DFT results

HMe-amd adsorbed on Al/Ni-terminated NiAl(110), HMe-amd: N,N'-dimethylacetamidine by rev-vdW-DF2 (remark: this method missed its lab check) → adsorption energy E_ads (negative = bound) -1.34 eV, ΔE_form with CH4, NH3 and H2 gases as the energy reference 3.21 eV
adsorbed AlCl3 on β-Si3N4(10-10) with surface densities of 4.5 nm⁻² NH2 and 4.5 nm⁻² NH, not dissociated, surface concentration 0.76E14 cm-2 by CCSD(T)-corrected RPA+rSE//r²SCAN+rVV10 (remark: not checked against measurements; counts from the monomer, though the vapour can be largely dimers) → adsorption energy (negative if bound) -2.57 eV
NH2 adsorbed on aminated monoclinic HfO2(001), with 3.8 bridging NH2 and 3.8 bridging OH per nm², not dissociated, surface concentration 0.95E14 cm-2 by HSE06-D3//r²SCAN+rVV10 (remark: not checked against measurements; the surface is metastable, as it has a lower form) → adsorption energy (negative if bound) -0.89 eV
Cu(hfac)(vtms) adsorbed on Al-terminated θ-CuAl2(001) precovered with 21.9 Cu per nm², 1.83 nm² cell, hfac: hexafluoroacetylacetonate, vtms: vinyltrimethylsilane, SiC5H12 by optB88-vdW//rev-vdW-DF2 (remark: the same calculation in rev-vdW-DF2 missed its lab check on clean surfaces; the surface itself rearranges; the layer rearranges into a lower form than its reference; it may split as it lands; the layer is metastable) → adsorption energy E_ads (negative = bound) -2.33 eV
BF3 adsorbed on the clean anatase TiO2(101) surface, not dissociated, surface concentration 0.86E14 cm-2 by RPBE-D3//r²SCAN+rVV10 (remark: not checked against measurements) → adsorption energy (negative if bound) -0.66 eV
HF-adsorbed hydroxylated m-ZrO2 (001) surface, 7.5 bridging OH groups/nm², not dissociated, surface concentration 0.93E14 cm-2 by RPBE-D3//r²SCAN+rVV10 (remark: not checked against measurements; at best metastable, as a reacted form is lower in r2SCAN+rVV10) → adsorption energy (negative if bound) -0.34 eV
amorphous InGaZnO4 bearing 6.9 OH per nm², with adsorbed BF3, not dissociated, surface concentration 0.86E14 cm-2 by ωB97M-V//r²SCAN+rVV10 (remark: not checked against measurements; partly dissociated, with a bond stretched by over 18%; one small patch, and a learned potential made the glass; the surface is metastable, as it has a lower form; a bond of the surface opens) → adsorption energy (negative if bound) -1.91 eV
AlMe adsorbed on hydroxylated α-Al2O3(0001), with 15.3 bridging OH per nm², not dissociated, surface concentration 0.73E14 cm-2 by HSE06-D3//r²SCAN+rVV10 (remark: not checked against measurements; at best metastable, as a reacted form is lower in r2SCAN+rVV10; a bond of the surface opens) → adsorption energy (negative if bound) -1.05 eV
SiH3 on H-precovered Ru(0001) at one monolayer, H in fcc hollows, not dissociated, surface concentration 0.99E14 cm-2 by r²SCAN+rVV10 (remark: not checked against measurements; a bond of the surface opens) → adsorption energy (negative if bound) -1.95 eV
c-CH2CH2CH2CH2CH2/Mo(111) by r²SCAN+rVV10//rev-vdW-DF2 (remark: the same calculation in rev-vdW-DF2 missed its lab check) → adsorption energy E_ads (negative = bound) -0.65 eV, formation energy relative to CH4(g) and H2(g) 3.28 eV
SF6 adsorbed on hydroxylated rutile SnO2(110), with 4.7 terminal OH and 4.7 bridging OH per nm², coverage 0.78 per nm², intact by r²SCAN+rVV10 (remark: not checked against measurements; depends on the slab's thickness) → adsorption energy (negative if bound) -0.31 eV
Si2Cl6 adsorbed on the Si-terminated Mo3Si(110) surface by optB88-vdW//rev-vdW-DF2 (remark: the same calculation in rev-vdW-DF2 missed its lab check) → adsorption energy E_ads (negative = bound) -0.74 eV, ΔE_form with HCl, SiH4 and H2 gases as the energy reference -5.65 eV
BF3 adsorbed on OH-terminated 4H-SiC(0001), with one OH on each top Si atom, not dissociated, surface concentration 1.02E14 cm-2 by r²SCAN+rVV10 (remark: not checked against measurements; an idealized termination) → adsorption energy (negative if bound) -0.56 eV
SiH3N(CH3)2 adsorbate on the silicon-terminated (112) face of tetragonal-phase MoSi2 by rev-vdW-DF2 (remark: this method missed its lab check) → adsorption energy E_ads (negative = bound) -1.28 eV, formation energy relative to CH4(g), NH3(g), SiH4(g) and H2(g) 0.34 eV
acetylacetone (enol) adsorbed on bare β-Ga2O3(010), not dissociated, surface concentration 0.73E14 cm-2 by r²SCAN+rVV10 in VASP (remark: the surface is metastable, as it has a lower form; at best metastable, as a reacted form is lower in r2SCAN+rVV10; a bond of the surface opens) → adsorption energy (negative if bound) -2.32 eV
GaEt3 adsorbed on TiN(111), with a full layer of NH in the places of the next N, not dissociated, surface concentration 1.08E14 cm-2 by rev-vdW-DF2 (remark: not checked against measurements; an idealized termination) → adsorption energy (negative if bound) -0.73 eV
acetylacetone (enol) adsorbed on bare cubic TaN(100), distorted, coverage 0.65 per nm², intact by rev-vdW-DF2 (remark: the same calculation in r2SCAN+rVV10 missed its lab check; the thin slab distorts; the surface is metastable, as it has a lower form; at best metastable, as a reacted form is lower in r2SCAN+rVV10) → adsorption energy (negative if bound) -2.99 eV
Si(100)-(2×1) with one Cl on each dimer atom and adsorbed SO2, not dissociated, surface concentration 0.85E14 cm-2 by RPBE-D3//r²SCAN+rVV10 (remark: not checked against measurements; at best metastable, as a reacted form is lower in r2SCAN+rVV10) → adsorption energy (negative if bound) -0.16 eV
SiI4 adsorbed on Si-terminated ZrSi2(021) (axes c < a < b) by RPBE//rev-vdW-DF2 (remark: the same calculation in rev-vdW-DF2 missed its lab check; some starts fell apart, so it may be short-lived) → adsorption energy E_ads (negative = bound) 0.05 eV, ΔE_form with HI, SiH4 and H2 gases as the energy reference -2.27 eV
Ge(100)-(2×1) with one Cl on each dimer atom and adsorbed SiF4, not dissociated, surface concentration 0.78E14 cm-2 by HSE06-D3//r²SCAN+rVV10 (remark: not checked against measurements) → adsorption energy (negative if bound) -0.18 eV
ZrCl4 adsorbed on a free sheet of graphene, coverage 0.77 per nm², intact by r²SCAN+rVV10 (remark: not checked against measurements) → adsorption energy (negative if bound) -0.43 eV
NbCl5 adsorbed on the Si-terminated NbSi2(10-12) surface by optB88-vdW//rev-vdW-DF2 (remark: the same calculation in rev-vdW-DF2 missed its lab check) → adsorption energy E_ads (negative = bound) -2.44 eV, formation energy (reference species: Nb(s), HCl(g), H2(g)) -6.31 eV
WF6 adsorbed on hydroxylated hexagonal La2O3(0001), with 10.0 OH per nm², coverage 0.83 per nm², intact by rev-vdW-DF2//r²SCAN+rVV10 (remark: not checked against measurements; partly dissociated, with a bond stretched by over 18%; one of several forms of this termination; the surface is metastable, as it has a lower form; a bond of the surface opens) → adsorption energy (negative if bound) -3.17 eV
N2 adsorbed on α-cristobalite SiO2(101) with 2.4 × 10¹⁴ OSiMe3 and 2.4 × 10¹⁴ OH per cm², not dissociated, surface concentration 0.61E14 cm-2 by RPBE-D3//r²SCAN+rVV10 (remark: not checked against measurements; one of several forms of this termination) → adsorption energy (negative if bound) -0.19 eV